First-principles data

Ti3 cluster adsorbed on the clean (-111) surface of monoclinic HfO2, most favorable adsorption geometry found, cluster unreacted with the surface | r²SCAN+rVV10 (remark: this method missed its lab check) | energy per atom relative to the bulk metal: 1.35 eV | energy released per atom on forming the adsorbed cluster from free gas-phase atoms (positive if exothermic): 3.52 eV
3C-SiC (F-43m), Co on Si's site, 3C polytype, charge -1, spin 2, about D2d symmetry, nucleus: Si with 4 C at 1.85 to 1.89 Å, 3.08 Å from the atom with the most spin, mean of 8 alike | r²SCAN on HSE06 geometries (remark: the isotropic part lacks core polarization) | ²⁹Si Fermi contact term: -1.01 MHz | anisotropic part b of the silicon-29 hyperfine interaction (where A∥ = a + 2b): -0.42 MHz
a-Si3N4 carrying 4.3 F and 4.3 NH per square nanometre, N atom (bonded to 3 H, and to Si of the surface; donating an H bond to N) of intact adsorbed NH3, at a coverage of 0.86/nm² | r²SCAN+rVV10 (remark: one small patch, and a learned potential made the glass; the surface is metastable, as it has a lower form) | shortest N–H bond: 1.01 Å | longest N–H bond length: 1.02 Å | distance from adsorbate N to the bonded surface Si atom: 2.01 Å | H···N distance as donor D in D–H···N: 2.07 Å | Δz above the uppermost heavy atom of the adsorbate-free surface: 0.1 Å
reaction Al(Me-amd)Cl2* → AlCl2* + Me-amd* on Al/Cu-terminated θ-CuAl2(101), Me-amd: N,N'-dimethylacetamidinate | rev-vdW-DF2 (remark: this method puts whole depositions too far uphill) | energy change of the surface reaction, each species adsorbed on its own: 0.44 eV
β-Ga2O3 (C2/m), F on O's site next to Ge on Ga's site, charge 0, on the O site with 3 Ga at 1.84 to 1.94 Å and the Ga site with 4 O at 1.84 to 1.87 Å | r2SCAN (remark: such values missed their lab check) | defect-induced change in the 1s binding energy of one oxygen atom 3.4 Å from the center of the defect (initial-state model, relative to the perfect crystal): -0.19 eV | O 1s binding energy shift from the defect-free crystal in the initial-state approximation, for one atom 3.5 Å from the defect centre (lower value of 2 site types at this distance): -0.25 eV | O 1s BE shift vs. defect-free bulk in the initial-state approximation (single atom 3.5 Å from the defect centre, higher-valued of 2 environments at this distance): 0.09 eV | defect-induced change in the 1s binding energy of one oxygen atom 3.6 Å from the center of the defect (initial-state model, relative to the perfect crystal): 0.00 eV | defect-induced change in the 1s binding energy of one oxygen atom 4.5 Å from the center of the defect (initial-state model, relative to the perfect crystal): 0.19 eV | defect-induced change in the 1s binding energy of one oxygen atom 5.6 Å from the center of the defect (initial-state model, relative to the perfect crystal): -0.18 eV
Pd2Al3 (P-3m1), (01-12) cleavage, D5₁₃, cleaved between planes 1.93 Å apart, Pd and Al outermost on both faces | r2SCAN (remark: the indices depend on the axes' setting, which may be turned 180° about c from the usual one) | unrelaxed separation energy at an opening displacement of 1.4 Å: 2.442 J/m^2 | unrelaxed separation energy at an opening displacement of 1.9 Å: 2.948 J/m^2 | unrelaxed separation energy at an opening displacement of 2.6 Å: 3.275 J/m^2 | unrelaxed separation energy at an opening displacement of 3.6 Å: 3.384 J/m^2 | unrelaxed W_sep at large separation: 3.408 J/m^2
amorphous Ga-Zn oxide (Ga:Zn = 1:5), O atom (neighbours Ga at 1.92 Å (which has 3 O), Zn at 1.92 Å (4 O), Zn at 2.11 Å (4 O), Zn at 2.16 Å (5 O); 2.72 Å from the defect) at an O vacancy holding one H (charge -1; as H on metal; the missing O was bonded to 1 Ga and 2 Zn; nearest metals Ga at 1.5 Å, Zn at 1.5 Å, Zn at 1.9 Å, Zn at 3.1 Å and Zn at 3.2 Å) | LAK on r²SCAN geometries (remark: such values missed their lab check; a learned potential made the glass; it may ionize in a larger cell; metals trap two of the electrons, and in HSE06 such forms are almost never as stable as charge +1) | ¹⁷O quadrupolar coupling constant C_Q: 1.93 MHz | EFG asymmetry parameter η: 0.56
first intermediate in Si–O bond rupture by aqueous HF2⁻ attack on a SiH2(GeH3)–OH cluster representing SiGe, 3 further explicit waters, etchant at 1 mol/L, associative path; at this point: adduct | ωB97M-V/SMD//B3LYP-D4 | Wiberg bond order (WBO) of the silicon–oxygen bond to the leaving group: 0.44 | IAO charge on the central Si atom: 0.94 e | IAO charge q(O) of the leaving atom: -0.81 e | Wiberg bond index (WBI) for the new Si-F bond: 0.40
a-InGaZnO (In:Ga:Zn = 1:1:4), H atom (neighbours Zn at 1.65 Å (which has 3 O), Zn at 1.89 Å (4 O); nearest O at 2.49 and 2.59 Å) at an O vacancy with one H 2.1 Å away (charge -1; as H on metal; the missing O was bonded to 1 Ga and 2 Zn; the metals nearest to the vacant site are Ga at 1.5 Å, Zn at 1.6 Å, Zn at 1.9 Å, Ga at 3.3 Å and Zn at 3.4 Å) | LAK on r²SCAN geometries (remark: such values missed their lab check, which had only other elements; a learned potential made the glass; it may ionize in a larger cell; metals trap two of the electrons, and in HSE06 such forms are almost never as stable as charge +1) | ²H quadrupolar coupling constant (C_Q): 0.044 MHz | EFG asymmetry parameter η: 0.56
W–O bond cleavage in WO2(OH)-OWO2OH (a cluster model of WO3) by HCl in aqueous solution, reactants plus 3 explicit H2O, preformed etchant complex conc. 1 M, incoming group attaches to the metal first | ωB97M-V/SMD//B3LYP-D4 (remark: this method missed its lab check; includes the metal's uptake of water; the metal may hold too few waters; forms with a further bridge, which can be much lower, were left out) | electronic energy of the entrance-channel complex relative to the separated-reactant asymptote: -107.2 kJ/mol | ΔE_el of the intermediate vs. separated reactants (scissile bond intact, new non-aqua ligand on the metal): -127.3 kJ/mol | TS2 electronic energy (W-O bond breaks, vs. free reactants): -76.6 kJ/mol | electronic energy of the product complex relative to the isolated reactants: -90.9 kJ/mol
La2Si2O7 in the amorphous state, reaction Si-O + NH3 → Si-NH2 + H-O of one molecule with one Si-O bond, averaged over 2 representative bonds | PBE0-D3(BJ) on r²SCAN+rVV10 geometries (remark: barely checked against measurements; a learned potential made the glass; probably about 0.2 eV too low, to judge by coupled cluster on molecules; the search is unsure in glasses with a metal; at some sites the attacked bond doesn't fully break; a higher saddle may lie on the way; includes the molecule's move from another atom, where it may react more easily) | E_act with respect to the molecule's most favorable state next to the bond: 1.88 eV
bare (1-102) surface of α-Al2O3, ordered monolayer of the phosphonic acid C4H11O3P (R-PO(OH)2 → RPO3H* + H*, R = butyl, H* on a surface anion) | rev-vdW-DF2 (remark: this kind of calculation missed its lab check; at one density or more, protons moved, so the layer isn't quite the equation's product) | molecular surface concentration (2.74 or 4.11, whichever has the lower energy per molecule): 2.74 molecules/nm²
H-elimination step cyclo[CH2CH2CH2CH2CH2CH2CH2CH]* → cyclo[CH2CH2CH2CH2CH2CH2CHCH]* + H* on an Pt(111) slab | optB88-vdW//rev-vdW-DF2 (remark: not checked against measurements) | energy change of the surface reaction, each species adsorbed on its own: -0.31 eV
diamond-cubic Ge, S at a substitutional site, ground-state configuration in each charge state | DD-r²SCAN | relaxation volume ΔV_rel of the +1 charge state, Fermi energy at the valence band edge: 5.8 Å³ | relaxation volume in charge state +1 with the Fermi level at the conduction band minimum: 13.5 Å³ | strain derivative of the defect formation energy, dE_f/dε, for biaxial tension in the (001) plane, q = +1, E_F at the VBM: -35 meV/% | dE_f/dε (uniaxial stress ∥ [110], tensile ε > 0, q = +1, E_F = E_VBM): -17 meV/%
wurtzite ZnO, Na at the Zn position complexed with Cu at the Zn position, charge -1, spin 1/2, about Cs symmetry, nucleus: Na with 4 O at 2.18 to 2.22 Å, part of the defect, 3.11 Å from the atom with the most spin | PBEsol on HSE06 geometries (remark: the isotropic part lacks core polarization) | a_iso(²³Na): 0.23 MHz | axial component (A∥ − A_iso)/2 of the sodium-23 hyperfine tensor: 0.88 MHz
tetragonal PbTiO3 (P4mm), Mo on Pb's site, with the pure elements as reservoirs | HSE06 (remark: a hybrid suits this metal reservoir poorly; not checked against measurements) | E_f(q = +4, E_F = E_VBM): -5.31 eV | E_f(q = +3, E_F = E_VBM): -4.44 eV | E_f(q = +2, E_F = E_VBM): -2.92 eV | E_f(q = +1, E_F = E_VBM): -0.79 eV
reaction H2O* + O* → 2 OH* on Al/Rh-terminated RhAl(110) precovered with 6.9 Al(CH3) per nm², lateral cell area: 1.01 nm² | r²SCAN+rVV10//rev-vdW-DF2 (remark: the same calculation in rev-vdW-DF2 missed its lab check on clean surfaces' barriers; the surface itself rearranges; the layer rearranges into a higher form than its reference, and a lower one may exist; an adsorbed state may be short-lived) | activation energy of the reverse reaction from the separately adsorbed products: 1.01 eV
2H-MoTe2 (P63/mmc) with Re on 3.12% of the Mo sites (4.1×10²⁰ cm⁻³), bulk layered crystal, periodic array of neutral dopants, at the undoped r2SCAN+rVV10 lattice, site symmetry mm2, no spin-orbit coupling | LAK on r²SCAN+rVV10 geometries (remark: not checked against measurements; another form is close in energy, and other methods may prefer it) | electron–dopant coupling strength (RMS matrix element × cell volume, Δk = 0.89 Å⁻¹, 0.05 eV from the CB edge): 46 eV Å³
Pd2In (Pnma), (101) single crystal, in-plane transport perpendicular to [010], fully diffuse surface scattering (p = 0) | r²SCAN + a Boltzmann size-effect model (remark: not checked against measurements; its bulk resistivity comes from a calculation that missed its lab check) | 295 K resistivity of a square nanowire, 5 nm × 5 nm cross-section: 37.3 μΩ·cm | 295 K resistivity of a square nanowire, 10 nm × 10 nm cross-section: 24.8 μΩ·cm | 295 K resistivity of a square nanowire, 20 nm × 20 nm cross-section: 18.3 μΩ·cm
non-crystalline In-Zn oxide of metal composition In:Zn = 2:1, In atom (neighbours O at 2.06, 2.13, 2.20 and 2.21 Å; H at 1.77 Å; nearest metal Zn at 3.24 Å; 1.77 Å from the defect) at an O vacancy holding two H (charge +2; as one H on metal and a hydroxyl; the missing O was bonded to 4 In; nearest metals In at 2.1 Å, In at 2.3 Å, In at 2.3 Å, In at 2.7 Å and Zn at 3.7 Å) | LAK on r²SCAN geometries (remark: such values missed their lab check, which had only other elements; a learned potential made the glass) | ¹¹⁵In C_Q: -237 MHz | EFG asymmetry parameter η: 0.17
pre-reaction complex of the gas-phase ligand exchange ScHCl2 + SiH4 → ScH2Cl + SiH3Cl, 2S+1 = 1 | PW6B95-D3(BJ)//ωB97X-D3(BJ) (remark: not checked against measurements) | ΔH_298 with respect to the isolated reactants: -38.1 kJ/mol
wurtzite GaN with Mg on 12.5% of the cation sites and Mo on 4.17% of the cation sites, stress-free, one quasi-random Ga40Mg6Mo2N48 cell, lowest unconstrained path found for polarization reversal in 48 formula units | r²SCAN+rVV10 | volume per cation site at the transition state: 23.69 Å³ | (c/a)_TS: 1.629 | calculated energy band gap (at the transition state): 1.11 eV
amorphous Al2O3 film on amorphous SiO2, O atom (bonded to 3 Si at 1.76 to 1.78 Å; 4.3 Å from the defect's centre; 3.0 Å into the amorphous SiO2 from the interface) at an O vacancy (charge +2; 4.8 Å into the amorphous SiO2 from the interface) in a stack | r²SCAN ΔSCF on HSE06 geometries (remark: atoms' shifts narrowly missed their lab check; one small model of the interface; atoms move off their sites; includes this model's interface dipole) | O 1s binding energy shift relative to the average inside the defect-free amorphous Al2O3: 3.40 eV
bare Ir(111), band of the bend of CH bonded to two C and Co (the 2nd highest in wavenumber of 6 such; one mode per cell) at the reacting site after the step CoCp(CO)2 → Co(C5H5)(CO)* + CO*, 1.0 nm² cell | PBEsol (remark: such values missed their lab check in r2SCAN+rVV10; the product may have lower forms) | harmonic wavenumber: 1218 cm^-1